compound & symmetry & functional & result \\
\hline
Fe5Co6Ge & Immm, orthorhombic & r2SCAN & partial DOS of Fe 3d states at EF per eV and Fe atom 0.27; partial DOS of Co 3d states at EF per eV and Co atom 0.12; partial DOS of Ge 4s states at EF per eV and Ge atom 0.038; partial DOS of Ge 4p states at EF per eV and Ge atom 0.23 \\
CaRhIn6 & P4/mmm, tetragonal & r2SCAN & partial DOS of Ca 3d states at EF per eV and Ca atom 0.21; partial DOS of Rh 4d states at EF per eV and Rh atom 0.30; partial DOS of In 5s states at EF per eV and In atom 0.043; partial DOS of In 5p states at EF per eV and In atom 0.26 \\
Mn3PaSe6 & R3, rhombohedral & r2SCAN & partial DOS of Mn 3d states at EF per eV and Mn atom 0.26; partial DOS of Pa 6d states at EF per eV and Pa atom 0.12; partial DOS of Pa 5f states at EF per eV and Pa atom 0.41; partial DOS of Se 4p states at EF per eV and Se atom 0.39 \\
YRhGa3 & Pm-3m, cubic & r2SCAN & partial DOS of Y 4d states at EF per eV and Y atom 0.52; partial DOS of Rh 4d states at EF per eV and Rh atom 0.67; partial DOS of Ga 4s states at EF per eV and Ga atom 0.063; partial DOS of Ga 4p states at EF per eV and Ga atom 0.25 \\